DFT results

## Ta solute at a symmetric Σ11 (332)/[11̄0] tilt boundary in BCC Mo, substitutional (Mo replaced), solute loading 4.3 atoms per nm²
PBEsol + Landauer transport results
remark: the same calculation in r2SCAN missed its lab check on pure metals' clean boundaries; may not be converged
solute contribution to the specific grain boundary resistance: -0.035 fΩ m²
areal resistance: 0.850 fΩ m²
1 − T̄ (T̄ = mean electron transmission probability): 51.4 %
ballistic Landauer conductance per unit area: 0.6050 ×10¹⁵ S/m²

## L12 Al₃Sc Σ5 (210)[001] STGB containing Co substituted for Al, GB solute coverage = 0.89 atoms nm⁻²
PBEsol + Landauer transport results
remark: the same calculation in r2SCAN missed its lab check on pure metals' clean boundaries; may not be converged
solute contribution to the specific grain boundary resistance: 0.54 fΩ m²
areal resistance: 2.02 fΩ m²
1 − T̄ (T̄ = mean electron transmission probability): 53.9 %
ballistic Landauer conductance per unit area: 0.2666 ×10¹⁵ S/m²

## interstitial boron at the Σ3 (111)[11̄0] symmetric tilt grain boundary in NiAl with the CsCl structure, GB solute coverage = 3.52 atoms nm⁻²
LAK + Landauer transport results
remark: the same calculation in r2SCAN missed its lab check on pure metals' clean boundaries; may not be converged
solute contribution to the specific grain boundary resistance: 0.173 fΩ m²
areal resistance: 0.890 fΩ m²
1 − T̄ (T̄ = mean electron transmission probability): 49.0 %
ballistic Landauer conductance per unit area: 0.5501 ×10¹⁵ S/m²

## Ag-decorated Σ5 (310)[001] symmetric tilt GB in face-centred cubic Cu, substitutional (Cu replaced), solute loading 4.95 atoms per nm²
r2SCAN + Landauer transport results
remark: this method missed its lab check on pure metals' clean boundaries
solute contribution to the specific grain boundary resistance: 0.036 fΩ m²
areal resistance: 0.189 fΩ m²
1 − T̄ (T̄ = mean electron transmission probability): 17.8 %
ballistic Landauer conductance per unit area: 0.9412 ×10¹⁵ S/m²

## Ti at the Σ7 (0001) twist grain boundary in hcp Ru, substituting for Ru, 2.26 solute atoms per nm²
PBEsol + Landauer transport results
remark: the same calculation in r2SCAN missed its lab check on pure metals' clean boundaries; the solute changed the boundary's structure; may not be converged
solute contribution to the specific grain boundary resistance: 0.051 fΩ m²
areal resistance: 0.676 fΩ m²
1 − T̄ (T̄ = mean electron transmission probability): 53.1 %
ballistic Landauer conductance per unit area: 0.7858 ×10¹⁵ S/m²

## substitutional S on the Ru site at the Σ5(310)[001] symmetric tilt grain boundary of CsCl-type RuAl, GB solute coverage = 3.55 atoms nm⁻²
LAK + Landauer transport results
remark: the same calculation in r2SCAN missed its lab check on pure metals' clean boundaries; the solute changed the boundary's structure; may not be converged
solute contribution to the specific grain boundary resistance: 0.020 fΩ m²
areal resistance: 2.58 fΩ m²
1 − T̄ (T̄ = mean electron transmission probability): 77.1 %
ballistic Landauer conductance per unit area: 0.2982 ×10¹⁵ S/m²

## O_i at the fcc Ir asymmetric Σ75 (3 4̄ 0)/(2 1̄1 10) GB (52.2° misorientation), site ranked 1 of 132 by stability with a machine-learned interatomic potential (1 = most stable), 0.9 solute atoms/nm²
r2SCAN + Landauer transport results
remark: this method missed its lab check on pure metals' clean boundaries
solute contribution to the specific grain boundary resistance: 0.023 fΩ m²
areal resistance: 0.610 fΩ m²
average reflection probability R for electrons incident from the (3 4̄ 0) grain: 55.6 %
average reflection probability R for electrons incident from the (2 1̄1 10) grain: 54.9 %
ballistic Landauer conductance per unit area: 0.9056 ×10¹⁵ S/m²

## Ag-decorated Σ5 (310)[001] symmetric tilt GB in face-centred cubic Rh, substitutional (Rh replaced), solute loading 1.09 atoms per nm²
r2SCAN + Landauer transport results
remark: this method missed its lab check on pure metals' clean boundaries; may not be converged
solute contribution to the specific grain boundary resistance: -0.009 fΩ m²
areal resistance: 0.516 fΩ m²
1 − T̄ (T̄ = mean electron transmission probability): 54.9 %
ballistic Landauer conductance per unit area: 1.065 ×10¹⁵ S/m²

## Mo substituting for Si at the asymmetric 60° grain boundary (-9 3 4)/(-5 -1 20) in C11b MoSi2, minimum-energy configuration among those tested, 3.32 antisite atoms/nm²
r2SCAN + Landauer transport results
remark: this method missed its lab check on pure metals' clean boundaries; includes any change in the boundary's own structure; sensitive to the cell, as the crystal has few channels
solute contribution to the specific grain boundary resistance: 6.6 fΩ m²

## Si substituting for Al at the (211) twin boundary in θ-CuAl2, 2.71 solute atoms per nm²
LAK + Landauer transport results
remark: the same calculation in r2SCAN missed its lab check on pure metals' clean boundaries; may include another fault beside the boundary; may not be converged
solute contribution to the specific grain boundary resistance: 0.049 fΩ m²
areal resistance: 0.997 fΩ m²
1 − T̄ (T̄ = mean electron transmission probability): 48.2 %
ballistic Landauer conductance per unit area: 0.4833 ×10¹⁵ S/m²

## (011) twin boundary containing interstitial C atoms in TiSi₂ (Strukturbericht C54), coverage of 0.88 solute atoms per nm², with c the longest axis and a the shortest
LAK + Landauer transport results
remark: the same calculation in r2SCAN missed its lab check on pure metals' clean boundaries; may not be converged
solute contribution to the specific grain boundary resistance: 0.328 fΩ m²
areal resistance: 1.14 fΩ m²
1 − T̄ (T̄ = mean electron transmission probability): 41.2 %
ballistic Landauer conductance per unit area: 0.3619 ×10¹⁵ S/m²

## interstitial C at the Σ11 (113)[1-10] symmetric tilt grain boundary in fluorite CoSi2, GB solute coverage = 2.13 atoms nm⁻²
LAK + Landauer transport results
remark: the same calculation in r2SCAN missed its lab check on pure metals' clean boundaries; may not be converged
solute contribution to the specific grain boundary resistance: 0.3 fΩ m²
areal resistance: 2.36 fΩ m²
1 − T̄ (T̄ = mean electron transmission probability): 65.2 %
ballistic Landauer conductance per unit area: 0.2766 ×10¹⁵ S/m²